* trigonal ReNbTe4 (P3m1), at a pressure of 6 GPa: rev-vdW-DF2 volume 23 Å³ per atom
* monoclinic NbWTi2O8 (Pm): PET-OMat-S (machine-learned potential) volume 12 Å³ per atom